{"formula": "ordered Hg₀.₂₅Mg₀.₇₅Te₀.₂₅Se₀.₇₅", "sg": "Amm2", "xc": "DFT (r2SCAN)", "volume [Å^3/atom]": 28.7}